Simulation summary

At the r2SCAN level, a dilute W solute in UAu<sub>2</sub> (P6/mmm, no. 191) (remark: it replaces U; with a chemical potential of -1.07 eV for the replaced atom) shows a solution energy relative to the elemental solute of 2.17 eV.

At the r2SCAN level, a dilute O solute on C's site in Mo2C (Pbcn) (remark: with a chemical potential of -0.4 eV for the replaced atom) shows a solution energy relative to the elemental solute of -1.27 eV.

At the r2SCAN level, a dilute Si solute in ScNiSn (P-62m, no. 189) (remark: it replaces Sn; with a chemical potential of -0.47 eV for the replaced atom) shows a solution energy relative to the elemental solute of -0.67 eV.

According to r2SCAN+rVV10, a dilute Ir solute in Pt<sub>2</sub>Te<sub>3</sub> (R-3m, no. 166) (remark: it replaces Pt; with a chemical potential of -0.31 eV for the replaced atom) has a solution energy relative to the elemental solute of -0.17 eV.

At the r2SCAN level, a dilute Zn solute in tetragonal WSi<sub>2</sub> (I4/mmm, no. 139) (remark: it replaces Si; with a chemical potential of -0.46 eV for the replaced atom) shows a solution energy relative to the elemental solute of 0.45 eV.

At the r2SCAN+rVV10 level, a dilute Ga solute in hexagonal Sb<sub>2</sub>Te (remark: it replaces Sb; with a chemical potential of 0.0 eV for the replaced atom) shows a solution energy relative to the elemental solute of -0.28 eV.

At the r2SCAN level, a dilute La solute in C54-TiSi<sub>2</sub> (remark: it replaces Ti; with a chemical potential of -1.59 eV for the replaced atom) shows a solution energy relative to the elemental solute of 3.21 eV.

At the r2SCAN level, a dilute Se solute in hcp Zr (remark: it replaces Zr) shows a solution energy relative to the elemental solute of -1.02 eV, a solution energy E<sub>sol</sub> at solute saturation of 2.15 eV, a misfit volume ΔV of -10.6 Å³ per solute atom and a strongest solute–vacancy binding energy among neighboring sites of 0.56 eV.

According to r2SCAN, a dilute Cu solute in NbP (I4<sub>1</sub>md, no. 109) (remark: it replaces Nb; with a chemical potential of -2.11 eV for the replaced atom) has a solution energy relative to the elemental solute of 2.00 eV.

At the r2SCAN level, dilute B substituting for Si in Sc<sub>3</sub>PtSi<sub>3</sub> (Pnma, no. 62) (remark: with a chemical potential of -1.2 eV for the replaced atom) shows a solution energy relative to the elemental solute of -0.43 eV.

According to r2SCAN, a dilute Co solute in Sr<sub>2</sub>IrO<sub>4</sub> (I4<sub>1</sub>/acd, no. 142) (remark: it replaces Ir; with a chemical potential of -0.06 eV for the replaced atom) has a solution energy relative to the elemental solute of -1.11 eV.

According to r2SCAN, dilute Sr substituting for Ti in Ti<sub>2</sub>CN (P4/mmm, no. 123) (remark: with a chemical potential of -2.06 eV for the replaced atom) has a solution energy relative to the elemental solute of 3.72 eV.

According to r2SCAN, dilute C substituting for B in Co<sub>2</sub>B (I4/mcm, no. 140) (remark: with a chemical potential of -0.57 eV for the replaced atom) has a solution energy relative to the elemental solute of 1.59 eV.

According to r2SCAN, dilute B substituting for Ge in ZrCuGe<sub>2</sub> (P4/nmm, no. 129) (remark: with a chemical potential of -0.12 eV for the replaced atom) has a solution energy relative to the elemental solute of 1.35 eV.